With r2SCAN molecular dynamics, we obtain for the recoil ejection of Cl from the surface of (110)-oriented copper with 8.4 × 10¹⁴ chlorine atoms/cm² added to its bare surface (single trajectory, Cl bonded to 3 Cu atoms of the slab and 0.41 Å lower than the highest atom, given 3.584 eV of kinetic energy along the outward normal, 0.72 nm² supercell, T = 0 K) a highest force resisting the escape of Cl from the surface of 1.73 eV/Å, a Cl rise at F_max of 0.93 angstrom, an off-normal flight angle at the point of Cl escape of 10 deg, an E_∥ of Cl as it clears the surface of 0.02 eV, a lattice kinetic energy as the departing Cl atom clears the slab of 0.10 eV and a largest displacement of any substrate atom when the chlorine atom breaks free of the surface of 0.24 angstrom.